Task: estimate the ωB97M-V//ωB97X-D3(BJ) result for the LaBr2⁻ + NH2 channel of dissociative attachment to LaBr2(NH2) in the gas phase (remark: not checked against measurements).
Answer: 0 K thermochemical threshold energy 2.94 eV

Q: What does r2SCAN-D4//ωB97X-D3(BJ) give for the gas-phase dissociative ionization e⁻ + BMe2(NHtBu) → BMe2⁺ + NHtBu + 2 e⁻ (remark: not checked against measurements)?
A: The 0 K thermochemical threshold energy is 11.24 eV.

Q: What does r2SCAN-D4//ωB97X-D3(BJ) give for Cl⁺ fragment ion production via e⁻ + MoH2Cl → MoH2 + Cl⁺ + 2e⁻ in the gas phase (remark: not checked against measurements)?
A: The 0 K thermochemical threshold energy is 17.04 eV.

Q: What does B2GP-PLYP-D3(BJ)//ωB97X-D3(BJ) give for the gas-phase dissociative ionization e⁻ + Si(CH2SiMe3)(OMe)3 → Si(CH2SiMe3)(OMe)2 + OCH3⁺ (rearranged) + 2 e⁻ (remark: not checked against measurements)?
A: The 0 K thermochemical threshold energy is 12.39 eV.

Q: What does PBE0-D3(BJ)//ωB97X-D3(BJ) give for e + ZrOBr → Br + ZrO+ + 2e (dissociative ionization, gas phase) (remark: not checked against measurements)?
A: The 0 K thermochemical threshold energy is 10.96 eV.

Q: What does CCSD(T)//ωB97X-D3(BJ) give for e + AsHI → H + AsI+ + 2e (dissociative ionization, gas phase) (remark: not checked against measurements)?
A: The 0 K thermochemical threshold energy is 11.10 eV.

Q: What does PBE0-D3(BJ)//ωB97X-D3(BJ) give for the gas-phase dissociative electron attachment e⁻ + BMeF → BF + CH3⁻ (remark: not checked against measurements)?
A: The 0 K thermochemical threshold energy is 2.47 eV.

Q: What does ωB97M-V//ωB97X-D3(BJ) give for the gas-phase dissociative ionization e⁻ + AsH(OMe) → As(OMe)⁺ + H + 2 e⁻ (remark: not checked against measurements)?
A: The 0 K thermochemical threshold energy is 10.79 eV.

Q: What does ωB97M-V//ωB97X-D3(BJ) give for the gas-phase dissociative ionization e⁻ + Si(CH2Ph)(OMe)3 → Si(CH2Ph)(OMe)2 + OCH3⁺ (rearranged) + 2 e⁻ (remark: not checked against measurements)?
A: The 0 K thermochemical threshold energy is 12.45 eV.

Q: What does CCSD(T)//ωB97X-D3(BJ) give for the gas-phase dissociative ionization e⁻ + BMe2(OEt) → BMe(OEt) + CH3⁺ + 2 e⁻ (remark: not checked against measurements)?
A: The 0 K thermochemical threshold energy is 14.15 eV.

Task: estimate the CCSD(T)//ωB97X-D3(BJ) result for e + HCOF → F + HCO+ + 2e (dissociative ionization, gas phase) (remark: not checked against measurements).
Answer: 0 K thermochemical threshold energy 13.23 eV

Task: estimate the CCSD(T)//ωB97X-D3(BJ) result for SnCl3⁻ formation by electron attachment to gas-phase SnCl3I with loss of a neutral iodine atom (remark: not checked against measurements).
Answer: 0 K thermochemical threshold energy -1.70 eV

Task: estimate the B2GP-PLYP-D3(BJ)//ωB97X-D3(BJ) result for the gas-phase dissociative ionization e⁻ + Al(nPr)Cl → AlCl + nPr⁺ (rearranged) + 2 e⁻ (remark: not checked against measurements).
Answer: 0 K thermochemical threshold energy 8.47 eV

Task: estimate the r2SCAN-D4//ωB97X-D3(BJ) result for the gas-phase ion-pair formation e⁻ + Htriaz → (CH3)2CHNNNH⁻ + iPr⁺ + e⁻ (parent molecule: 1,3-diisopropyltriazene) (remark: not checked against measurements).
Answer: 0 K thermochemical threshold energy 8.53 eV

Task: estimate the r2SCAN-D4//ωB97X-D3(BJ) result for the gas-phase ion-pair formation e⁻ + SnH3(tBu) → SnH3⁻ + tBu⁺ + e⁻ (remark: not checked against measurements).
Answer: 0 K thermochemical threshold energy 7.10 eV

Q: What does r2SCAN-D4//ωB97X-D3(BJ) give for the gas-phase dissociative ionization e⁻ + SnMe2(OMe) → SnMe(OMe)⁺ + CH3 + 2 e⁻ (remark: not checked against measurements)?
A: The 0 K thermochemical threshold energy is 9.07 eV.

Task: estimate the PBE0-D3(BJ)//ωB97X-D3(BJ) result for the gas-phase dissociative electron attachment e⁻ + NiCp(allyl) → NiCp⁻ + allyl (remark: not checked against measurements; a ground state's spin is unsure).
Answer: 0 K thermochemical threshold energy 2.13 eV

Q: What does r2SCAN-D4//ωB97X-D3(BJ) give for the gas-phase dissociative ionization e⁻ + GaMe(OSiH3) → Ga(OSiH3)⁺ + CH3 + 2 e⁻ (remark: not checked against measurements)?
A: The 0 K thermochemical threshold energy is 10.30 eV.

Task: estimate the ωB97M-V//ωB97X-D3(BJ) result for the gas-phase ion-pair formation e⁻ + Zn(OH)(hfac) → Zn(hfac)⁺ + OH⁻ + e⁻ (hfac: hexafluoroacetylacetonato) (remark: not checked against measurements).
Answer: 0 K thermochemical threshold energy 10.22 eV

Q: What does B2GP-PLYP-D3(BJ)//ωB97X-D3(BJ) give for the gas-phase dissociative ionization e⁻ + Ti(C5Me5)(OMe)2 → Ti(OMe)2⁺ + C5Me5 + 2 e⁻ (remark: not checked against measurements)?
A: The 0 K thermochemical threshold energy is 10.37 eV.

Task: estimate the B2GP-PLYP-D3(BJ)//ωB97X-D3(BJ) result for the dipolar dissociation (DD) channel e⁻ + Re(OH)2 → [OH]⁻ + [Re(OH)]⁺ + e⁻ (gas phase) (remark: not checked against measurements; includes a large, rough spin-orbit shift; a ground state's spin is unsure).
Answer: 0 K thermochemical threshold energy 10.65 eV

Task: estimate the ωB97M-V//ωB97X-D3(BJ) result for the gas-phase ion-pair formation e⁻ + CF3C≡CH → CF2CCH⁺ + F⁻ + e⁻ (parent molecule: 3,3,3-trifluoropropyne) (remark: not checked against measurements).
Answer: 0 K thermochemical threshold energy 9.77 eV

Task: estimate the CCSD(T)//ωB97X-D3(BJ) result for electron-impact ion-pair formation from gas-phase WO3 giving WO2⁺ and O⁻ (remark: not checked against measurements).
Answer: 0 K thermochemical threshold energy 13.41 eV

Q: What does PBE0-D3(BJ)//ωB97X-D3(BJ) give for the gas-phase dissociative ionization e⁻ + TiF(NMe2) → TiF⁺ + NMe2 + 2 e⁻ (remark: not checked against measurements)?
A: The 0 K thermochemical threshold energy is 10.42 eV.

Q: What does B2GP-PLYP-D3(BJ)//ωB97X-D3(BJ) give for the gas-phase dissociative electron attachment e⁻ + SiH2(NsBu2) → SiH(NsBu2) + H⁻ (remark: not checked against measurements)?
A: The 0 K thermochemical threshold energy is 1.61 eV.

Task: estimate the ωB97M-V//ωB97X-D3(BJ) result for the gas-phase dissociative electron attachment e⁻ + AlCl3(NMe3) → AlCl2(NMe3) + Cl⁻ (remark: not checked against measurements).
Answer: 0 K thermochemical threshold energy 1.95 eV

Task: estimate the r2SCAN-D4//ωB97X-D3(BJ) result for the gas-phase DEA reaction e⁻ + HSCH2CH2SH → CH2SH⁻ + CH2SH (parent molecule: 1,2-ethanedithiol) (remark: not checked against measurements).
Answer: 0 K thermochemical threshold energy 2.49 eV

Q: What does CCSD(T)//ωB97X-D3(BJ) give for the dissociative attachment process e + PO2I → I⁻ + PO2 in the gas phase (remark: not checked against measurements)?
A: The 0 K thermochemical threshold energy is -0.80 eV.

Task: estimate the B2GP-PLYP-D3(BJ)//ωB97X-D3(BJ) result for the dissociative attachment process e + GaHFCl → Cl⁻ + GaHF in the gas phase (remark: not checked against measurements).
Answer: 0 K thermochemical threshold energy 0.81 eV

Task: estimate the CCSD(T)//ωB97X-D3(BJ) result for the gas-phase dissociative ionization e⁻ + SiH2(OSiMe3) → SiH2⁺ + OSiMe3 + 2 e⁻ (remark: not checked against measurements).
Answer: 0 K thermochemical threshold energy 13.64 eV

Q: What does B2GP-PLYP-D3(BJ)//ωB97X-D3(BJ) give for the gas-phase dissociative electron attachment e⁻ + TeHPh → TeH + Ph⁻ (remark: not checked against measurements)?
A: The 0 K thermochemical threshold energy is 1.66 eV.

Q: What does CCSD(T)//ωB97X-D3(BJ) give for the dissociative attachment process e + SiFCl2 → Cl⁻ + SiFCl in the gas phase (remark: not checked against measurements)?
A: The 0 K thermochemical threshold energy is -0.83 eV.